DFT results

[RPBE//rev-vdW-DF2] the reaction Ru(EtCp)2* → Ru(cyclo[C(CHCH3)CHCHCHCH])(EtCp)* + H* on Ru(0001) precovered with 5.0 O per nm², 1.59 nm² cell (remark: the barrier may be too high, as the path starts above the reactants' lowest state): E_TS(covered) − E_TS(clean), both relative to the gas phase = 0.38 eV
[rev-vdW-DF2] the reaction Mo(C6H6)(CO)* → Mo(C6H6)* + CO* on Mo(110) precovered with 8.0 O per nm², 1.12 nm² cell (remark: this method missed its lab check on clean surfaces' barriers; the barrier may be too high, as the path starts above the reactants' lowest state; the layer rearranges into a higher form than its reference, and a lower one may exist; the clean surface was searched harder than the layer; it binds differently on the clean surface): E_TS(covered) − E_TS(clean), both relative to the gas phase = 1.82 eV
[r2SCAN+rVV10//rev-vdW-DF2] splitting of N2H4* into 2 NH2* on the rhodium (111) facet bearing an acetylacetonate (acac) adlayer of 1.9 ligands per nm², 1.57 nm² cell, acac: acetylacetonate (remark: the same calculation in rev-vdW-DF2 missed its lab check on clean surfaces' barriers; the slab's lower magnetic state isn't used; the clean surface's cell may differ in width): E_TS(covered) − E_TS(clean), both relative to the gas phase = -0.19 eV